Task: estimate the PET-OMat-S (machine-learned potential) result for BaPb4Te2S3 (Imm2) (remark: doubtful: the cell and its end members may not have kept one structure).
Answer: energy relative to the composition-weighted average of BaPb4Te5 and BaPb4S5 in their Immm forms 36.99 meV/atom